Simulation summary

r²SCAN predicts that RuAl (Pm-3m, cubic) (in shear on (112) along [-1-11], other stresses relaxed) has a shear-induced dilatation at 21% shear strain of 1.6 %.
scalar-relativistic r2SCAN predicts that a two-atom system of uncharged O and Cu in free space (lowest electronic state found, relative to the separate atoms) (remark: not checked against measurements) has an energy relative to the separated atoms at R = 1.5 Å of -2.702 eV.
r²SCAN predicts that a Ga atom (bonded to 5 O; to 4 O without the defect; 3.67 Å from the defect) at an O vacancy holding one H (charge +1; as H on metal; the missing O was bonded to 1 In and 3 Ga; nearest metals Ga at 2.1 Å, Ga at 2.1 Å, In at 2.2 Å, Ga at 2.4 Å and Ga at 3.2 Å) in In-Ga-O in the amorphous phase (In:Ga at. ratio 1:2) (remark: not checked against measurements; a learned potential made the glass; without the cell's charged background, about 0.2 eV higher per unit of positive charge; with the core hole its sign may differ) has a Ga 1s XPS binding energy shift (initial-state approximation) referenced to the mean of all Ga sites in the defect-free film of 0.29 eV and an initial-state contribution to the Ga 1s binding energy shift, referenced to the same atom with no defect present of 0.04 eV.
transition-state theory on rev-vdW-DF2//r2SCAN+rVV10 gives aniline adsorbed on amorphous TiO2 with 4.1 OH per nm² (1.46 nm² cell, gas at 10 Pa) (remark: not checked against measurements; one patch of a glass that a learned potential made) a log10 of the equilibrium fractional coverage by the intact molecule at 250 °C, ignoring reactions of -4.0.
HSE gives monoclinic Hf0.5Zr0.5O2, space group P21/c, doped with ytterbium (12.5% of cation sites) and containing 3.12% compensating oxygen vacancies (stress-free, one quasi-random Hf14Zr14Yb4O62 cell) (remark: not checked against measurements) a shortest cell edge in the pseudocubic setting of 5.189 angstrom, an intermediate pseudocubic lattice parameter of 5.196 angstrom and a longest cell edge in the pseudocubic setting of 5.342 angstrom.
TASK on r2SCAN geometries gives SiGe (F-43m) with 6.25% of the Ge atoms replaced by P (1.5×10²¹ cm⁻³) (ordered alloy, periodic array of neutral dopants, at the undoped r2SCAN lattice, no spin-orbit coupling) (remark: the same calculation in HSE06 missed its lab check) an optical effective mass of the undoped host in the rigid-band approximation at the same electron concentration of 0.383 m0 and an unscreened intraband plasma energy ħω_p of the dopant-free host with the Fermi level rigidly shifted to the same electron density of 2.30 eV.
HSE06 (partly with r2SCAN force constants) + T-matrix and Boltzmann transport predicts that an As dopant on a Mg site (AsMg) in MgO (Fm-3m, cubic) (charge +1, no free-carrier scattering, 1e20 defects/cm³) (remark: the same calculation in r2SCAN missed its lab check on dopants that give free carriers) has a lattice thermal conductivity at 300 K with defect scattering from the mass difference only of 46.2 W m⁻¹ K⁻¹.
PBEsol ΔSCF on r2SCAN+rVV10 geometries predicts that a surface Co atom (bonded to 7 Si, and to I of the adsorbate; 0.5 Å below the adsorbate-free surface's top heavy atom) beside reacted HI (split into I (on Co and Si) and H (on Co)) on bare CoSi2(111), ending in a Si-Co-Si trilayer (coverage 0.91 per nm²) (remark: its lab check passed, but had no case like this; its calibration, in a metal, may not carry over; other products may be lower) has an EB(Co 2p3/2) (EF = 0, calibrated to one experimental line) of 778.32 eV.
rev-vdW-DF2//r2SCAN+rVV10 gives the reaction H* → H(g) (desorption of a radical) at a surface C atom on H-covered diamond(001)-2×1 (1.01 nm² cell) (remark: not checked against measurements) an E_des of 4.74 eV.
rev-vdW-DF2 predicts that Ta(C2H4)I4(a) → TaI4(a) + C2H4(a) at the Al-terminated Al3Ta(110) surface (remark: this method puts whole depositions too far uphill) has a ΔEr (each adsorbed species calculated separately) of -0.71 eV.
ωB97M-V//r2SCAN+rVV10 gives the reaction O-H* + HfCp(NMe2)3 → O-Hf(C5H5)(NMe2)2* + HNMe2 (HfCp(NMe2)3 = (cyclopentadienyl)tris(dimethylamido)hafnium) at a full inhibitor layer of 3-hexyne (bound by hexyne + H* → C6H11*; 2.5 per nm²), less one molecule per cell, on non-crystalline HfO2 with 6.7 surface OH groups per square nanometer (1.19 nm² cell) (remark: not checked against measurements; includes a rearrangement of the surface; one patch of a glass that a learned potential made) an E(separated products) − E(separated reactants) of -1.71 eV.
r2SCAN+rVV10 gives polar orthorhombic (Pca21) ZrO2 with Ca on 3.12% of the cation sites and compensating vacancies on 1.56% of the O sites ((111) film at +1% biaxial strain, one quasi-random Zr31CaO63 cell, uniform polarization reversal with the polar and spacer layers swapping roles) (remark: this method missed its lab check; real films switch at far lower fields) an intrinsic Ec from the steepest slope of the path (forward) of 7.3 MV/cm and a homogeneous-switching coercive field from the path's steepest slope, backward of 7.0 MV/cm.